According to DFT-LDA, a 5-layer stack of WS2 in AbA CaC AcA BaB AbA stacking (stacking sequence read from the bottom up, capital letters denote anions) (remark: not checked against measurements) has a separation of the closest atomic planes of layers 1 and 2 (numbered bottom to top) of 2.938 Å, a separation of the closest atomic planes of layers 2 and 3 (numbered bottom to top) of 2.952 Å, a separation of the closest atomic planes of layers 3 and 4 (numbered bottom to top) of 2.942 Å and a separation of the closest atomic planes of layers 4 and 5 (numbered bottom to top) of 2.949 Å. At the DFT-LDA level, a 5-layer stack of BN in Ab Bc Cb Ac Ca stacking (sites lettered from the bottom, anions in capitals) (remark: not checked against measurements) shows a separation of the closest atomic planes of layers 1 and 2 (numbered bottom to top) of 3.227 Å, a separation of the closest atomic planes of layers 2 and 3 (numbered bottom to top) of 3.260 Å, a separation of the closest atomic planes of layers 3 and 4 (numbered bottom to top) of 3.229 Å and a separation of the closest atomic planes of layers 4 and 5 (numbered bottom to top) of 3.247 Å.